Computed values

Q: What does vdW-DF-C09 give for Pb on the In site (Pb_In) in Mn2InTaO6 in R3 (1 in every 4 substituted)?
A: The calculated widest gap near the Fermi level is 0.701 eV and the calculated gap between filled and empty levels is 0.000 eV.

Q: What does r²SCAN give for the (11-20) surface of Cd3Hg2STe4 in R3m (9.0 Å film)?
A: The surface energy is 0.19 J/m².

Task: estimate the PBEsol result for B on the C site (B_C) in U2RhC2 in I4/mmm (1 in every 10 substituted).
Answer: substitution energy 0.85 eV

Task: estimate the HISS result for Au5Ag4Zn4 in P-1 (remark: doubtful).
Answer: density of states within about 0.4 eV of the Fermi level 0.263 states/eV per atom

Q: What does r2SCAN+SOC give for Si on the Ge site (Si_Ge) in Mg2AgGeTe4 in I-42m (1 in every 5 substituted)?
A: The density of states within about 0.4 eV of the Fermi level is 0.246 states/eV per atom.

Q: What does HSE06 give for Nb2FeGa3 (10-10) in P63/mmc (film thickness 13.1 Å) (remark: doubtful)?
A: The work function is 4.18 eV.

Q: What does MS1 give for a neutral Fe vacancy (V_Fe) in FeNi2GeO6 in R3 (40-atom supercell)?
A: The density of states within about 0.4 eV of the Fermi level is 0.128 states/eV per atom, the spin polarisation near the Fermi level is 78.63 %, the net spin moment of the cell is 24 μB and the largest spin moment on one atom is 4.100 μB.

Q: What does PBEsol give for the (010) surface of MgHg2Te3 in Cc (13.7 Å film)?
A: The surface energy is 0.26 J/m².

Q: What does HSE06 give for MnFe2Pt2Ni5 in P4mm?
A: The density of states within about 0.4 eV of the Fermi level is 0.375 states/eV per atom, the spin polarisation near the Fermi level is -41.06 % and the largest spin moment on one atom is 3.894 μB.

Task: estimate the HSE06 result for Mg4Rh5Ge in P4/mmm (remark: doubtful: it includes the strain energy of another functional's geometry).
Answer: energy of formation -0.69 eV per atom

Q: What does PBEsol give for Mg5Sn2 (110) in Ibam (film thickness 13.1 Å)?
A: The work function is 3.56 eV.

Task: estimate the LDA result for Hf3Co in Cmcm.
Answer: density of states within about 0.4 eV of the Fermi level 1.191 states/eV per atom

Task: estimate the MS1 result for Fe substituting for V (site 2 of 2) in V2Ir3Pt3 in P-6m2 (1 in 6) (remark: doubtful: it includes the strain energy of another functional's geometry).
Answer: substitution energy 1.50 eV

Q: What does PET-OMat-S (machine-learned potential) give for TiMnSb (100) in P4/nmm (film thickness 10.2 Å)?
A: The surface energy is 1.39 J/m².

Task: estimate the r2SCAN+rVV10 result for the (001) surface of AgBO2 in C2/c (9.5 Å film) (remark: doubtful: it includes the strain energy of another functional's geometry).
Answer: surface energy 0.82 J/m²

Q: What does HISS give for a (100) thin film of TaWAu (ca. 8 Å thick)?
A: The calculated band gap is 0.00 eV.